DFT results

- HfSn2PtS8 (P3m1), neutral Sn vacancy (site 1 of 2), 36-atom cell, from the pure elements: r²SCAN+rVV10 formation energy E_f 3.8 eV
- monoclinic Ge8 Mo1 Ta1 W2 (Pm), neutral missing germanium atom (v_Ge) (site 5 of 8), 24-atom cell, from the pure elements: r²SCAN (remark: doubtful: it includes the strain energy of another functional's geometry) formation energy E_f 1.4 eV
- triclinic Ni12 P5 (P-1), neutral interstitial phosphorus (P_i), 34-atom cell, P-rich: LDA (remark: doubtful: it includes the strain energy of another functional's geometry) formation energy E_f 1.6 eV
- orthorhombic Y1 Zn1 Zr1 (Cmcm), neutral interstitial zirconium (Zr_i), 36-atom cell, from the pure elements: PET-OMat-S (machine-learned potential) formation energy E_f 2.9 eV